Calculated properties

DFT (r2SCAN) gives tetragonal MnRh2Zn (P4/mmm, No. 123) an electric field gradient Vzz at Mn of 0.14 ×10²¹ V/m², a Mn quadrupolar asymmetry parameter ηQ of 0.19, an absolute value of eQV_zz/h at the manganese nucleus of 1.14 MHz, a highest pure quadrupole resonance frequency of manganese of 0.338 MHz, an electric field gradient Vzz at Rh of -3.77 ×10²¹ V/m² and a Rh quadrupolar asymmetry parameter ηQ of 0.93. DFT (r2SCAN) gives KGaH3BP2O10 (C2/c) an elastic modulus c44 of 51.5 GPa, an elastic modulus c55 of 40.6 GPa, an elastic modulus c66 of 41.1 GPa, an elastic modulus c15 of -1.5 GPa, an elastic modulus c25 of -21.5 GPa and an elastic modulus c35 of -17.5 GPa. DFT (r2SCAN) gives tetragonal Zr2PdPtCu2In2 (P-4m2, No. 115) an absolute value of eQV_zz/h at the palladium nucleus of 3.28 MHz, a highest pure quadrupole resonance frequency of palladium of 0.985 MHz, an electric field gradient Vzz at In of -0.66 ×10²¹ V/m², an In quadrupolar asymmetry parameter ηQ of 0.97, an absolute value of eQV_zz/h at the indium nucleus of 12.2 MHz and a highest pure quadrupole resonance frequency of indium of 1.87 MHz. DFT (r2SCAN) predicts that tetragonal Rb2PtF4 (P4/mmm, No. 123) has an energy above the convex hull of 44 meV per atom, a cohesive energy Ec of 3.84 eV per atom, a ρ of 5.01 g/cm3 and a formation energy with SOC of -2.313 eV per atom. r2SCAN+rVV10 predicts that monoclinic CuSO3 (C2/m, No. 12) has a largest spin magnetic moment in an atom-centered sphere of 0.61 Bohr magnetons and a relative energy of the lowest-lying non-altermagnetic spin structure (lowest altermagnet taken as zero) of -15 meV per magnetic atom. DFT (r2SCAN) gives hexagonal Ti3NiIr2Al3 (P-62m, No. 189) a ρ × λ (worst axis) of 147 ×10⁻¹⁶ Ω m². DFT (r2SCAN) predicts that Yb2PdGe6 (Cmce) has an ytterbium 5d occupation number per atom of 1.9, an ytterbium 5d band centre (filled states only, Fermi level at zero) of -3.90 eV, an ytterbium 4f occupation number per atom of 13.7, an ytterbium 4f band centre (filled states only, Fermi level at zero) of -0.28 eV, a palladium 4d occupation number per atom of 9.2 and a palladium 4d band centre (filled states only, Fermi level at zero) of -3.89 eV. r2SCAN+U gives trigonal LiCaNiF6 (P-31c, No. 163) a mean local plus induced spin moment per Ni atom of 3 Bohr magnetons. DFT (r2SCAN) gives Sc2NbC2 (C2/c) a formation energy from the elements of -0.69 eV per atom. r2SCAN+rVV10 gives TlCeMgS3 (Pnma) an electric field gradient Vzz at Tl of -6.51 ×10²¹ V/m², a Tl quadrupolar asymmetry parameter ηQ of 0.16, an electric field gradient Vzz at Mg of 1.41 ×10²¹ V/m², a Mg quadrupolar asymmetry parameter ηQ of 0.40, an absolute value of eQV_zz/h at the magnesium nucleus of 6.77 MHz and a highest pure quadrupole resonance frequency of magnesium of 1.97 MHz. DFT (r2SCAN) predicts that tetragonal BaCa2LaAu (P4/mmm, No. 123) has a volume-specific absorption cross-section σ_abs/V of a small sphere in H₂O (400–700 nm) of 39 μm²/μm³ and a volume-specific absorption cross-section σ_abs/V of a small sphere in H₂O (700–1350 nm) of 7.4 μm²/μm³. DFT (r2SCAN) predicts that trigonal BiScOsO6 (P-31c, No. 163) has a volume per atom of 13.1 Å^3/atom. DFT (r2SCAN) predicts that Ni9Sn2Ge (P4/mmm) has a net spin magnetic moment including spin–orbit interaction of 0.50 μB per formula unit. DFT (r2SCAN) predicts that orthorhombic Cu3CrTe2S2 (Cmm2, No. 35) (remark: metallic, and in good metals electrons carry most of the heat) has a B/G of 1.98, a longitudinal wave speed cL of 3.50 km/s, a transverse wave speed cT of 1.92 km/s, a mean sound speed of 2.14 km/s, a Debye temperature of 226 K and a theoretical minimum κL of 0.51 W/(m·K). DFT (r2SCAN) predicts that ScMgCuAg (F-43m) has a shear modulus G of 35.6 GPa, a Young's modulus of 93.5 GPa, a ν of 0.31, a ρ of 5.71 g/cm3, a B of 83.9 GPa and an elastic anisotropy (universal index) of 0.90. r2SCAN+rVV10 gives triclinic TeSe2 (P1, No. 1) a tellurium 5s occupation number per atom of 1.9, an occupied Te 5s band centre relative to the VBM of -10.80 eV, a tellurium 5p occupation number per atom of 3.9, an occupied Te 5p band centre relative to the VBM of -2.71 eV, a selenium 4p occupation number per atom of 4.1 and an occupied Se 4p band centre relative to the VBM of -3.14 eV.